{"formula": "tetragonal zirconium titanium oxide ZrTiO4", "sg": "P-421m", "case": "+2% uniaxial deformation along [001], cell otherwise fixed", "xc": "TASK", "hole effective mass mh* harmonically averaged over directions [m₀]": 2.336}
{"formula": "rhombohedral cadmium lead selenide Cd5Pb2Se7", "sg": "R3m", "xc": "r2SCAN meta-GGA", "hole effective mass mh* harmonically averaged over directions [m₀]": 1.395}